formula; symmetry; case; theory; remark; surface energy [J m⁻²]
Nb6WMo5 intermetallic; Immm, #71; (001) surface plane, 13.6 Å thick film; BEEF-vdW; doubtful: it includes the strain energy of another functional's geometry; 2.68
cesium protactinium fluoride (Cs2PaF7); C2/c, #15; (001) surface plane, 13.9 Å thick film; HSE06; doubtful: this method may have relaxed the cell to another structure than the given one; 0.11